Calculated properties

amorphous In-Zn oxide (In:Zn = 5:1), In atom (with a share of the trapped electrons; neighbours O at 2.16, 2.26, 2.26 and 2.37 Å; H at 2.21 Å; nearest metal In at 2.77 Å; 1.86 Å from the defect) at an O vacancy holding one H (charge -1; as H on metal; the missing O was bonded to 4 In; nearest metals In at 1.9 Å, In at 2.0 Å, In at 2.3 Å, In at 2.9 Å and Zn at 3.7 Å); LAK on r2SCAN geometries (remark: such values missed their lab check, which had only other elements; a learned potential made the glass; it may ionize in a larger cell; metals trap two of the electrons, and in HSE06 such forms are almost never as stable as charge +1); quadrupole coupling C_Q of ¹¹⁵In: -307 MHz; field-gradient asymmetry η: 0.29
reaction Ru(cymene)(tmm)* → Ru(cyclo[C(C(CH3)2)CHCHC(CH3)CHCH])(tmm)* + H* on Ru(0001) precovered with 10.1 H per nm², 1.59 nm² cell, cymene: p-cymene, tmm: trimethylenemethane; RPBE//rev-vdW-DF2 (remark: the search may have missed a lower arrangement of the layer); energy of the transition state less that on the clean surface, both relative to the gas: 0.50 eV
H-passivated Si(100)-2×1 surface made up of H–Si–Si–H dimers, band of the antisymmetric deformation of CH3 bonded to C (12 modes per cell) at the reacting site after the step Si-H* + Mo(NtBu)2(NMe2)2 → Si-Mo(NtBu)2(NMe2)* + HNMe2, 1.2 nm² surface cell; GGA-PBEsol (remark: not checked against measurements; the product may have lower forms; rough, from few k-points); infrared intensity (per cell, summed over both in-plane directions): 87 km/mol
amorphous oxide of In and Ga in the atomic ratio 2:1, In atom (bonded to 5 O; to 6 O without the defect; 3.67 Å from the defect) at an O vacancy holding one H (charge -1; as H on metal; the missing O was bonded to 2 In and 2 Ga; nearest metals In at 1.9 Å, Ga at 2.1 Å, In at 2.2 Å, Ga at 2.3 Å and Ga at 3.4 Å); LAK on r2SCAN geometries (remark: such values missed their lab check, which had only other elements; a learned potential made the glass; it may ionize in a larger cell; metals trap two of the electrons, and in HSE06 such forms are almost never as stable as charge +1; includes a lasting rearrangement of the glass); quadrupole coupling C_Q of ¹¹⁵In: 301 MHz